First-principles data

monoclinic ZrO2 [P21/c], Cl on O's site next to Y on Zr's site, charge +1, spin 1/2, on the O site with 3 Zr at a mean 2.09 Å, about C1 symmetry, nucleus: Zr with 7 O at 2.04 to 2.28 Å, 2.21 Å from the atom with the most spin
functional: HSE06
remark: this charge is never the stable one; the isotropic part is numerically unsure by about 3 MHz; the isotropic part lacks core polarization
isotropic ⁹¹Zr hyperfine coupling a: 8.27 MHz